Calculated properties

## Hf2ScN2 (space group #71), cell parameters taken from ScTi2N2
r2SCAN results
EPC constant λ: 0.584
electron mean free path λ (300 K): 4.481 nm

## Ag3Ru3MoW (space group #38)
r2SCAN results
EPC constant λ: 0.451
electron mean free path λ (300 K): 3.449 nm

## Y2ZnAl (space group Fm-3m)
PBEsol results
EPC constant λ: 0.259
electron mean free path λ (300 K): 6.380 nm

## TaAl2 (space group Pmmn)
PBEsol results
EPC constant λ: 0.464
electron mean free path λ (300 K): 7.018 nm

## AuBaSi (space group #51)
r2SCAN results
EPC constant λ: 0.350
electron mean free path λ (300 K): 8.324 nm

## PtRu3Mo2W2 (space group #35)
PBEsol results
EPC constant λ: 0.950
electron mean free path λ (300 K): 2.742 nm

## SnPdTe (space group #216)
PBEsol results
remark: doubtful
EPC constant λ: 0.158
electron mean free path λ (300 K): 13.76 nm

## L13 CuPt3
r2SCAN results
EPC constant λ: 0.288
electron mean free path λ (300 K): 10.86 nm

## HfAgZn2 (space group F-43m)
r2SCAN results
EPC constant λ: 0.484
electron mean free path λ (300 K): 6.135 nm

## PtNiSi (space group P3m1), +3.6% uniaxial strain along [1-100], other dimensions held
r2SCAN results
EPC constant λ: 0.251
electron mean free path λ (300 K): 11.82 nm

## MoNb2Ta (space group #71), cell parameters taken from HfNb2Mo
PBEsol results
EPC constant λ: 0.691
electron mean free path λ (300 K): 5.499 nm

## MoSi (space group P213)
r2SCAN results
remark: doubtful
EPC constant λ: 1.170
electron mean free path λ (300 K): 1.358 nm

## rock-salt TaC (space group Fm-3m)
PBEsol results
EPC constant λ: 0.768
electron mean free path λ (300 K): 4.703 nm
observed: electron–phonon coupling constant 0.62

## CdZnCaBa (space group #216), cell parameters taken from BaCaZnIn
r2SCAN results
remark: doubtful
EPC constant λ: 0.704

## AlPd7 (space group #225), cell parameters taken from Ag7Al
PBEsol results
EPC constant λ: 0.485
electron mean free path λ (300 K): 3.473 nm

## La2Zn3Al (space group Cm)
r2SCAN results
EPC constant λ: 0.616
electron mean free path λ (300 K): 3.127 nm

## Zr3Au (space group Pm-3n), on the lattice of Ti3Au
PBEsol results
EPC constant λ: 0.555
electron mean free path λ (300 K): 4.185 nm

## Zr2ScN2 (space group #71)
r2SCAN results
EPC constant λ: 0.721
electron mean free path λ (300 K): 3.615 nm

## L21 InAg2Sc
PBEsol results
EPC constant λ: 0.334
electron mean free path λ (300 K): 7.973 nm

## InNb (space group #11)
PBEsol results
EPC constant λ: 0.238
electron mean free path λ (300 K): 9.543 nm

## AgGaY2 (space group #225)
PBEsol results
remark: doubtful: two programs disagree under PBEsol
EPC constant λ: 0.404

## SnTaTi2 (space group #63)
r2SCAN results
EPC constant λ: 0.494
electron mean free path λ (300 K): 2.723 nm

## CdCu3 (space group #221)
PBEsol results
EPC constant λ: 0.224
electron mean free path λ (300 K): 21.82 nm

## Ge3C (space group #160), uniaxially strained by -2.25% along [11-20]
PBEsol results
EPC constant λ: 0.399
electron mean free path λ (300 K): 6.719 nm